First-principles data

Cu3PS4 (I-42m)
functional: r2SCAN+rVV10
formation energy: -0.37 eV/atom

tetragonal ScPd₄Cd₃ (#139)
functional: r²SCAN
formation energy: -0.61 eV/atom

monoclinic La₂Th₆PaS₁₀ (#12)
functional: r²SCAN
formation energy: -2.10 eV/atom

orthorhombic Nb₃WIr₂Pt₆ (#38)
functional: r²SCAN
formation energy: -0.62 eV/atom

CsTi16Sb18 (Pmm2), no spin
functional: r2SCAN+rVV10
formation energy: -0.53 eV/atom

pyrochlore Lu₂V₂O₇
functional: HSE06
formation energy: -3.12 eV/atom

rhombohedral Li₆PbZnF₁₂ (#148)
functional: r2SCAN+rVV10
formation energy: -2.80 eV/atom

La4Ni2ThTe8 (I-4)
functional: r2SCAN+rVV10
formation energy: -1.47 eV/atom

Co2AlGe (Pmma)
functional: r²SCAN
formation energy: -0.25 eV/atom

tetragonal Pd₄Te (#114)
functional: LDA
formation energy: -0.17 eV/atom

orthorhombic vanadium monosulfide (#63)
functional: r²SCAN
formation energy: -1.26 eV/atom
expt.: VS (phase not stated): formation enthalpy -188 kJ/mol, or -0.974 eV/atom (298 K)

trigonal Ca₅Ta₄O₁₅ (#150)
functional: r²SCAN
formation energy: -3.31 eV/atom